Compound; Symmetry; System; Theory; Remark; Result
PbCa3F8; P4/mmm; under +1.8% shear between [110] and [001]; PET-MAD-S 1.6 (machine-learned potential); -; "energy relative to the unstrained cell 0.463 meV/atom; shear stress 0.558 GPa"
SnSe (stannous selenide); Cmcm; -1.5% uniaxial deformation along [100], cell otherwise fixed; vdW-DF-C09; -; "energy relative to the unstrained cell 1.723 meV/atom; uniaxial stress, positive in tension -1.405 GPa"
GaSc3O6; R3; +3.6% [1-100] uniaxial strain; MACE-MPA-0 (machine-learned potential); -; "energy relative to the unstrained cell 8.801 meV/atom; uniaxial stress, positive in tension 6.678 GPa"
SnTiBa2O6; P4/mmm; +2% equibiaxial strain in (001); rigid-ion Morse (force field); -; "energy relative to the unstrained cell 8.005 meV/atom; mean in-plane stress, positive in tension 4.618 GPa"
ordered In0.5Ga0.5S; P-6m2; -0.75% [1-100] uniaxial strain; PET-OMAD-S+D3(BJ) (machine-learned potential); -; "energy relative to the unstrained cell 0.267 meV/atom; uniaxial stress, positive in tension -0.538 GPa"
CuLiBr2; P-4m2; -0.75% equibiaxial strain in (001); PBE+D3(BJ); -; "energy relative to the unstrained cell 0.203 meV/atom; mean in-plane stress, positive in tension -0.198 GPa"
zinc-blende ZnS; F-43m; -0.8% uniaxial strain along [110]; DFT-PBE; -; "energy relative to the unstrained cell 0.364 meV/atom; uniaxial stress, positive in tension -0.722 GPa"
ordered In0.4Ga0.4Al0.2Sb; Imm2; +3% biaxial strain in (001), no Poisson relaxation; PBE+D3(BJ); doubtful; energy relative to the unstrained cell 17.36 meV/atom
BeCd3S3Se; R3m; under +3% shear between [1-100] and [11-20]; DFT-r2SCAN; -; "energy relative to the unstrained cell 1.702 meV/atom; shear stress 0.785 GPa"
Ag3Co3Fe2; P4mm; +2.4% uniaxial deformation along [100], cell otherwise fixed; EAM (force field); -; "energy relative to the unstrained cell 4.681 meV/atom; uniaxial stress, positive in tension 4.475 GPa"
Sn2Zn3Ag3; Pmm2; under +1.12% shear between [010] and [001]; PET-MAD-S 1.6 (machine-learned potential); doubtful: it relaxed to a cell whose proportions differ from the given one's by over 8%; "energy relative to the unstrained cell -0.041 meV/atom; shear stress -0.052 GPa"
orthorhombic zinc silicon nitride; -; +2% biaxial strain in (010), no Poisson relaxation; PET-MAD-S 1.6 (machine-learned potential); -; "energy relative to the unstrained cell 12.12 meV/atom; mean in-plane stress, positive in tension 9.067 GPa"
ordered In0.5Ga0.5AlO3; Cm; +0.5% equibiaxial strain in (001); MACE-MPA-0 (machine-learned potential); -; "energy relative to the unstrained cell 0.400 meV/atom; mean in-plane stress, positive in tension 1.155 GPa"
ordered Sn0.5Ge1.5SiN4; Pm; +1% biaxial strain in (001), no Poisson relaxation; DFT-PBE; -; "energy relative to the unstrained cell 2.139 meV/atom; mean in-plane stress, positive in tension 3.301 GPa"
Co3Al2GeO8; Imm2; -2.25% uniaxial strain along [100]; rigid-ion Morse (force field); -; "energy relative to the unstrained cell 3.470 meV/atom; uniaxial stress, positive in tension -5.105 GPa"
ordered In0.5GaAl0.5O3; R3; -4.5% uniaxial deformation along [1-100], cell otherwise fixed; MACE-MPA-0 (machine-learned potential); -; "energy relative to the unstrained cell 24.01 meV/atom; uniaxial stress, positive in tension -17.34 GPa"